* NbWPtCu (Pmm2), at 8 GPa: r2SCAN+D3(BJ)-ATM theoretical band gap 0.00 eV
* LiTaS3 (Pnma), +1% biaxial strain in the (010) plane: hybrid DFT (HSE06) theoretical band gap 1.55 eV
* CdNb2O6 (No. 12), -3.6% biaxial strain in the (001) plane, other dimensions held: DSH theoretical band gap 5.76 eV
* C7H11NO5 (No. 2), +1% uniaxial strain along [010]: HSE06+D3(BJ) theoretical band gap 3.88 eV
* MnFe3 (No. 166), +2.4% uniaxial strain along [0001]: DFT-PBEsol theoretical band gap 0.00 eV
* PbSeS (No. 115): vdW-DF-cx (remark: doubtful: it relaxed to a cell whose proportions differ from the given one's by over 8%) theoretical band gap 0.00 eV
* Ni4Cu5Sn3 (No. 156): hybrid DFT (HSE06) theoretical band gap 0.00 eV
* HfZr2TiN2 (No. 38): DFT-PBEsol theoretical band gap 0.00 eV
* Ti4WCu3 (P4/mmm): DFT (LDA) theoretical band gap 0.00 eV
* Sn4PbSi3 (No. 38), on the lattice of Sn4GeSi3: DFT (r2SCAN) theoretical band gap 0.00 eV
* Sr2RuAlO6 (No. 225), +2% biaxial strain in the (001) plane, other dimensions held: hybrid DFT (HSE06) (remark: not the ground state) theoretical band gap 1.85 eV
* Nb2O5 (No. 2), at 16 GPa: QSGW theoretical band gap 4.21 eV [experimental value: Nb2O5 (U3O8 type) at ambient pressure: band gap 3.3 eV]